We ran PBEsol+SOC on the (110) surface of Ni$_{4}$Zn in #87 (slab thickness = 3.9 Å) and found that its work function is 4.5 eV.